DFT results

| Formula | Symmetry | Method | Result |
|---|---|---|---|
| CdZn3S2Se2 | Amm2 | DFT (PBEsol) | E<sub>form</sub> -0.69 eV per atom |
| HfSnSe<sub>4</sub> | P2/m | r²SCAN+rVV10 | density of states N(E) averaged over approximately E<sub>F</sub> ± 0.4 eV 0.209 states/eV per atom |
| NbRuIr<sub>2</sub> | P4/mmm | r2SCAN meta-GGA | electron-phonon resistivity at 300 K 10.2 μΩ-cm |
| ZnVO<sub>3</sub> | Cmcm | DFT-LDA | hole effective mass (harmonic mean over directions) 7.482 m_0; maximum local spin moment 0.970 μ_B |